Computed values

## Al1 In1 N2 (space group Pm)
PBEsol results
mh* (harmonic average over directions): 0.748 m_e

## O6 Pb2 Sb1 Sc1 (space group P4/mmm)
PBE results
mh* (harmonic average over directions): 0.651 m_e
Hill shear modulus: 77.68 GPa
E_VRH: 196.8 GPa
elastic stiffness coefficient c11: 239.5 GPa
elastic stiffness coefficient c12: 93.38 GPa

## Co1 Na2 O4 Sn1 (space group C2/m), +2% biaxial strain in the (001) plane
PBE results
remark: doubtful: the gap is so narrow that the bands may be inverted
mh* (harmonic average over directions): 7.622 m_e

## magnesium gallium selenide (MgGa2Se4) (space group I-42m)
PBEsol results
mh* (harmonic average over directions): 0.683 m_e